Calculated properties

pyrrole adsorbed on bare anatase TiO2(101), molecular adsorbate, areal density 0.86 nm⁻² by ωB97M-V//r²SCAN+rVV10 → ΔE_ads (negative means binding) -0.90 eV
InCl₃ on O-precovered Ru(0001) (quarter monolayer, hcp hollows, 2×2 periodicity), molecular adsorbate, areal density 0.99 nm⁻² by rev-vdW-DF2 (remark: not checked against measurements; partly dissociated, with a bond stretched by over 18%; counts from the monomer, though the vapour can be largely dimers; at best metastable, as a reacted form is lower in r2SCAN+rVV10) → ΔE_ads (negative means binding) -2.90 eV
HCOOH adsorbed on hydroxylated m-ZrO₂(-111), 4.5 bridging OH nm⁻², molecular adsorbate, areal density 0.75 nm⁻² by rev-vdW-DF2//r²SCAN+rVV10 (remark: not checked against measurements; at best metastable, as a reacted form is lower in r2SCAN+rVV10; a bond of the surface opens) → ΔE_ads (negative means binding) -0.88 eV
HN(CH3)2 on clean Pd(111), molecular adsorbate, areal density 0.95 nm⁻² by vdW-DF2 (remark: the same calculation in r2SCAN+rVV10 missed its lab check) → ΔE_ads (negative means binding) -0.99 eV
imidazole adsorbed on hydroxylated α-Al2O3(0001), with 15.3 bridging OH per nm², molecular adsorbate, areal density 0.73 nm⁻² by ωB97M-V//r²SCAN+rVV10 (remark: not checked against measurements) → ΔE_ads (negative means binding) -0.71 eV
RhF₅ adsorbate on Si-terminated RhSi(011) with the MnP structure (lattice axes b < a < c) by RPBE//rev-vdW-DF2 (remark: the same calculation in rev-vdW-DF2 missed its lab check) → binding energy to the surface (negative if bound) -5.47 eV, ΔEf (vs. Rh(s), HF(g), H₂(g)) 0.92 eV
NMe3 adsorbed on Si(100)-(2×1), with one OH and one H on each dimer, and every OH on the same side of the row, coverage 0.85 per nm², intact by RPBE-D3//r²SCAN+rVV10 (remark: not checked against measurements) → ΔE_ads (negative means binding) -0.70 eV
H2O adsorbed on AlN(10-10), with one F on each top Al and one H on each top N, coverage 1.08 per nm², intact by r²SCAN+rVV10 (remark: not checked against measurements) → ΔE_ads (negative means binding) -0.69 eV
AlHMe2 adsorbed on bare C54-TiSi2(001), molecular adsorbate, areal density 0.64 nm⁻² by rev-vdW-DF2 (remark: not checked against measurements; the thin slab distorts; counts from the monomer, though the vapour can be largely dimers; the surface is metastable, as it has a lower form; at best metastable, as a reacted form is lower in r2SCAN+rVV10) → ΔE_ads (negative means binding) -2.03 eV
SiHMe3 adsorbed on a free monolayer of MoS2, with one top S in 16 missing, coverage 0.72 per nm², intact by ωB97M-V//r²SCAN+rVV10 (remark: not checked against measurements) → ΔE_ads (negative means binding) -0.50 eV
adsorbed cyclo[C(CH₂CH₃)(SiI₃)CHCHCHCH] on the Si-terminated CoSi₂(111) surface by optB88-vdW//rev-vdW-DF2 (remark: the same calculation in rev-vdW-DF2 missed its lab check) → binding energy to the surface (negative if bound) -0.96 eV, energy of formation from CH₄(g), SiH₄(g), HI(g) and H₂(g) 3.93 eV
SiHMe3 adsorbed on Ge(100)-(2×1), with one Cl on each dimer atom, molecular adsorbate, areal density 0.78 nm⁻² by r²SCAN+rVV10 (remark: not checked against measurements) → ΔE_ads (negative means binding) -0.27 eV
SiMe2(NMe2)2 adsorbed on fluorinated monoclinic HfO2(-111), with 18.3 F per nm², coverage 0.76 per nm², intact by r²SCAN+rVV10 (remark: not checked against measurements; the surface is metastable, as it has a lower form; a bond of the surface opens) → ΔE_ads (negative means binding) -1.82 eV
MoOCl₄ on dried a-SiO₂, free OH density 1.4 × 10¹⁴ cm⁻², with strained, exposed Si, molecular adsorbate, areal density 0.69 nm⁻² by RPA+rSE@PBEsol//r²SCAN+rVV10 (remark: not checked against measurements; one small patch, and a learned potential made the glass; the surface is metastable, as it has a lower form; at best metastable, as a reacted form is lower in r2SCAN+rVV10) → ΔE_ads (negative means binding) -1.01 eV
PH₃ on the bare In₀.₅Ga₀.₅As(110) surface, molecular adsorbate, areal density 0.69 nm⁻² by RPBE-D3//r²SCAN+rVV10 (remark: the same calculation in r2SCAN+rVV10 missed its lab check; the alloy is an ordered stand-in) → ΔE_ads (negative means binding) -0.60 eV
Cu(111) with adsorbed Mo(CO)₆ and no other surface species or termination layer, molecular adsorbate, areal density 1.14 nm⁻² by r²SCAN+rVV10 (remark: this method missed its lab check; at best metastable, as a reacted form is lower in r2SCAN+rVV10) → ΔE_ads (negative means binding) -0.46 eV